{"compound": "amorphous Hf85Zr15 oxide", "method": "DFT (r2SCAN)", "remark": "a learned potential made the glass", "ε(0)": 19.586}
{"compound": "glassy (Al2O3)0.65(Y2O3)0.35", "method": "DFT (r2SCAN)", "remark": "a learned potential made the glass", "ε(0)": 12.131}
{"compound": "glassy (HfO2)0.56(SiO2)0.297(La2O3)0.143", "method": "DFT (r2SCAN)", "remark": "a learned potential made the glass", "ε(0)": 16.571}
{"compound": "amorphous Si56H44 at 1.948 g/cm³", "method": "DFT (r2SCAN)", "remark": "a learned potential made the glass", "ε(0)": 10.491}
{"compound": "glassy (Nb2O5)0.379(SiO2)0.621", "method": "DFT (r2SCAN)", "remark": "a learned potential made the glass", "ε(0)": 10.618}
{"compound": "glassy (Ga2O3)0.438(In2O3)0.215(ZnO)0.347", "method": "DFT (r2SCAN)", "remark": "a learned potential made the glass", "ε(0)": 13.227}
{"compound": "glassy (TiO2)0.65(ZrO2)0.35", "method": "DFT (r2SCAN)", "remark": "a learned potential made the glass", "ε(0)": 29.334}
{"compound": "amorphous Zr70Ta30 oxide", "method": "DFT (r2SCAN)", "remark": "a learned potential made the glass", "ε(0)": 22.094}
{"compound": "glassy (Ta2O5)0.361(SiO2)0.34(SrO)0.299", "method": "DFT (r2SCAN)", "remark": "a learned potential made the glass", "ε(0)": 12.680}
{"compound": "glassy Ge21As23Te56 (at.%)", "method": "DFT (r2SCAN)", "remark": "a learned potential made the glass", "ε(0)": 24.617}
{"compound": "glassy (La2O3)0.439(SiO2)0.561", "method": "DFT (r2SCAN)", "remark": "a learned potential made the glass", "ε(0)": 16.102}
{"compound": "glassy Ge35Sb14Te22Se29 (at.%)", "method": "DFT (r2SCAN)", "remark": "a learned potential made the glass", "ε(0)": 29.051}
{"compound": "amorphous Zn79Al21 oxide", "method": "DFT (r2SCAN)", "remark": "a learned potential made the glass", "ε(0)": 10.937}
{"compound": "glassy (Ta2O5)0.87(Al2O3)0.13", "method": "DFT (r2SCAN)", "remark": "a learned potential made the glass", "ε(0)": 15.618}
{"compound": "glassy (Al2O3)0.439(HfO2)0.388(TiO2)0.173", "method": "DFT (r2SCAN)", "remark": "a learned potential made the glass", "ε(0)": 13.283}
{"compound": "glassy (Al2O3)0.64(Y2O3)0.36", "method": "DFT (r2SCAN)", "remark": "a learned potential made the glass", "ε(0)": 12.889}
{"compound": "amorphous Ge22Te55Se23", "method": "DFT (r2SCAN)", "remark": "a learned potential made the glass", "ε(0)": 18.953}
{"compound": "glassy Ge32As32Se36 (at.%)", "method": "DFT (r2SCAN)", "remark": "a learned potential made the glass", "ε(0)": 17.383}
{"compound": "glassy (SnO2)0.646(ZnO)0.312(In2O3)0.042", "method": "DFT (r2SCAN)", "remark": "a learned potential made the glass", "ε(0)": 14.769}
{"compound": "glassy (HfO2)0.94(SiO2)0.06", "method": "DFT (r2SCAN)", "remark": "a learned potential made the glass", "ε(0)": 16.919}
{"compound": "glassy (SiO2)0.742(B2O3)0.151(Na2O)0.107", "method": "DFT (r2SCAN)", "remark": "a learned potential made the glass", "ε(0)": 4.866}
{"compound": "amorphous Si71Al24Mg5 oxide", "method": "DFT (r2SCAN)", "remark": "a learned potential made the glass", "ε(0)": 4.759}
{"compound": "glassy (Y2O3)0.52(La2O3)0.48", "method": "DFT (r2SCAN)", "remark": "a learned potential made the glass", "ε(0)": 22.250}
{"compound": "glassy (TiO2)0.531(Nb2O5)0.235(GeO2)0.235", "method": "DFT (r2SCAN)", "remark": "a learned potential made the glass", "ε(0)": 21.103}
{"compound": "glassy Hf0.94Si0.06ON0.667", "method": "DFT (r2SCAN)", "remark": "a learned potential made the glass", "ε(0)": 21.752}
{"compound": "glassy Ge21As49Te20S10 (at.%)", "method": "DFT (r2SCAN)", "remark": "a learned potential made the glass", "ε(0)": 20.637}
{"compound": "glassy (ZnO)0.573(In2O3)0.177(SnO2)0.207(Ga2O3)0.043", "method": "DFT (r2SCAN)", "remark": "a learned potential made the glass", "ε(0)": 13.998}
{"compound": "glassy Al0.75Mg0.25O1.179N0.131", "method": "DFT (r2SCAN)", "remark": "a learned potential made the glass", "ε(0)": 9.515}
{"compound": "glassy Al0.73Y0.17Sc0.1O0.814N0.458", "method": "DFT (r2SCAN)", "remark": "a learned potential made the glass", "ε(0)": 12.923}
{"compound": "glassy Ga12Ge24Te64 (at.%)", "method": "DFT (r2SCAN)", "remark": "a learned potential made the glass", "ε(0)": 22.667}
{"compound": "glassy Si0.95Sr0.05O0.093N1.238", "method": "DFT (r2SCAN)", "remark": "a learned potential made the glass", "ε(0)": 8.548}
{"compound": "glassy (SiO2)0.74(MgO)0.18(TiO2)0.08", "method": "DFT (r2SCAN)", "remark": "a learned potential made the glass", "ε(0)": 5.116}